We ran r2SCAN on the (11-20) surface of LaYSeS (space group R3m) (4.0 Å film) and found that its nearest-neighbor distance averaged over all atoms is 2.684 Å, its film thickness (nucleus to nucleus) is 2.795 Å and its minimum distance between any two atoms is 2.602 Å.